Simulation summary

crystal, symmetry, system, method, remark, result
NaMgAs, "P4/nmm, no. 129", -2.4% (001) biaxial strain, PBE, -, "energy relative to the unstrained cell 6.960 meV/atom; mean in-plane stress, positive in tension -1.947 GPa"
Sc₂BiAlO₆, "R3, no. 146", uniaxial [0001] strain of -1%, WC, -, "energy relative to the unstrained cell 0.592 meV/atom; uniaxial stress, positive in tension -1.609 GPa"
Co₃InPbS₂, "R-3m, no. 166", -4.5% biaxial (0001) strain at constant perpendicular cell length, PET-OMat-S (machine-learned potential), -, "energy relative to the unstrained cell 49.40 meV/atom; mean in-plane stress, positive in tension -12.47 GPa"
ordered Ba₀.₅Sr₀.₅TiO₃, "Cm, no. 8", shear strain of +3.6% between the [100] and [010] directions, PBE, -, energy relative to the unstrained cell 0.691 meV/atom; shear stress 0.673 GPa
ZrSnSe4, -, "sheet, -0.8% biaxial strain in its plane", PET-MAD-S 1.6 (machine-learned potential), -, "energy relative to the unstrained cell 1.312 meV/atom; mean in-plane stress, positive in tension -0.626 N/m"
delafossite ScCuO₂, "R-3m, no. 166", uniaxial [0001] strain of +2.4%, PBE, -, energy relative to the unstrained cell 6.523 meV/atom
In₂GeSiO₇, "Cm, no. 8", +2% biaxial (001) strain at constant perpendicular cell length, SevenNet-0 (machine-learned potential), -, "energy relative to the unstrained cell 9.203 meV/atom; mean in-plane stress, positive in tension 5.507 GPa"
ordered W₀.₅Mo₀.₅SSe, "Cm, no. 8", "under uniaxial strain of +1.6% in the [010] direction, other dimensions fixed", GFN1-xTB (tight binding), -, "energy relative to the unstrained cell 2.315 meV/atom; uniaxial stress, positive in tension 2.508 GPa"
LaAgW2O8, C2/m, -1% biaxial strain in the (001) plane, PBEsol, -, "energy relative to the unstrained cell 1.147 meV/atom; mean in-plane stress, positive in tension -1.147 GPa"
delta-TiN, -, "under uniaxial strain of -3.6% in the [111] direction, other dimensions fixed", MEAM (force field), -, "energy relative to the unstrained cell 19.18 meV/atom; uniaxial stress, positive in tension -18.25 GPa"
Na3SbS4, I-43m, +4.5% shear strain between [001] and [110], PBEsol, -, energy relative to the unstrained cell 0.432 meV/atom; shear stress 0.165 GPa
ordered Mg₀.₅Zn₀.₅O, "Ima2, no. 46", uniaxial [010] strain of +2.25%, MACE-MPA-0 (machine-learned potential), -, "energy relative to the unstrained cell 2.259 meV/atom; uniaxial stress, positive in tension 2.569 GPa"
ZnHfF₆, "Fm-3m, no. 225", -3.6% (110) biaxial strain, PBE, -, "energy relative to the unstrained cell 18.90 meV/atom; mean in-plane stress, positive in tension -5.123 GPa"
Ag₅NiSn₂, "Pmm2, no. 25", uniaxial [001] strain of +2.4%, RPBE, doubtful, energy relative to the unstrained cell 1.949 meV/atom
Sr₂ZrRuO₆, "P4/mbm, no. 127", uniaxial [110] strain of +1%, MACE-MPA-0 (machine-learned potential), -, "energy relative to the unstrained cell 0.774 meV/atom; uniaxial stress, positive in tension 1.824 GPa"
wurtzite Si₀.₅Ge₀.₅, "P6₃mc, no. 186", "under uniaxial strain of +2.4% in the [11-20] direction, other dimensions fixed", GFN1-xTB (tight binding), -, "energy relative to the unstrained cell 5.231 meV/atom; uniaxial stress, positive in tension 2.949 GPa"
InBiPBr, -, "isolated sheet, ε_biax = +4% in plane", LDA, -, "energy relative to the unstrained cell 21.06 meV/atom; mean in-plane stress, positive in tension 2.277 N/m"
rocksalt MgS, -, +1.5% (001) biaxial strain, PBE, -, "energy relative to the unstrained cell 3.675 meV/atom; mean in-plane stress, positive in tension 2.134 GPa"
TiO2-II, Pbcn, +0.5% biaxial strain in the (010) plane, GFN1-xTB (tight binding), -, "energy relative to the unstrained cell 0.413 meV/atom; mean in-plane stress, positive in tension 1.436 GPa"
β-GaS, P63/mmc, -1.5% biaxial strain in the (0001) plane, PET-MAD-S 1.6+D3(BJ) (machine-learned potential), -, "energy relative to the unstrained cell 4.786 meV/atom; mean in-plane stress, positive in tension -2.464 GPa"
WMoSe4, Pmmn, +0.5% uniaxial strain along [010], PBE+D3(BJ), -, "energy relative to the unstrained cell 0.095 meV/atom; uniaxial stress, positive in tension 0.310 GPa"
ordered CuIn₀.₅Al₀.₅O₂, "C2/m, no. 12", -1% (001) biaxial strain, PBEsol, -, "energy relative to the unstrained cell 2.198 meV/atom; mean in-plane stress, positive in tension -3.027 GPa"
BPS₄, "I222, no. 23", +3.6% (001) biaxial strain, CHGNet 0.3.0+D3(BJ) (machine-learned potential), doubtful: it relaxed to a cell whose proportions differ from the given one's by over 8%, "energy relative to the unstrained cell 1.712 meV/atom; mean in-plane stress, positive in tension 0.451 GPa"
ordered Mg₀.₃₇₅Cd₀.₆₂₅, "P3m1, no. 156", uniaxial [1-100] strain of +3%, MACE-MPA-0 (machine-learned potential), -, "energy relative to the unstrained cell 1.374 meV/atom; uniaxial stress, positive in tension 0.667 GPa"
ordered Nb₀.₅Ta₀.₅N, "P-6m2, no. 187", -0.5% (0001) biaxial strain, PET-OMAD-S (machine-learned potential), -, "energy relative to the unstrained cell 0.989 meV/atom; mean in-plane stress, positive in tension -3.067 GPa"
ZrSiO4, I41/amd, +3% biaxial strain in the (100) plane, rigid-ion Morse (force field), -, "energy relative to the unstrained cell 30.51 meV/atom; mean in-plane stress, positive in tension 13.51 GPa"
ordered GaP₀.₅As₀.₅, "Cm, no. 8", +3.6% biaxial (010) strain at constant perpendicular cell length, PBEsol, -, "energy relative to the unstrained cell 27.98 meV/atom; mean in-plane stress, positive in tension 5.496 GPa"
SnSSe, "Cm, no. 8", -1% (001) biaxial strain, PET-OMat-S+D3(BJ) (machine-learned potential), -, "energy relative to the unstrained cell 1.001 meV/atom; mean in-plane stress, positive in tension -0.681 GPa"
Hf3ZrO8, P1, +1.5% biaxial strain in the (001) plane, PBEsol, doubtful, energy relative to the unstrained cell 6.472 meV/atom
Hf₂Ni₂Sn, "P4/mbm, no. 127", "under uniaxial strain of +1% in the [001] direction, other dimensions fixed", SevenNet-0 (machine-learned potential), -, "energy relative to the unstrained cell 0.888 meV/atom; uniaxial stress, positive in tension 1.657 GPa"
ordered Zr₀.₅Ti₀.₅O₂, "P2/c, no. 13", -2.4% (001) biaxial strain, rigid-ion Morse (force field), -, "energy relative to the unstrained cell 16.73 meV/atom; mean in-plane stress, positive in tension -8.617 GPa"
Hg₄Zn₂Se₃Te₃, "Pm, no. 6", +3% biaxial (100) strain at constant perpendicular cell length, Stillinger-Weber (force field), -, "energy relative to the unstrained cell 18.28 meV/atom; mean in-plane stress, positive in tension 3.237 GPa"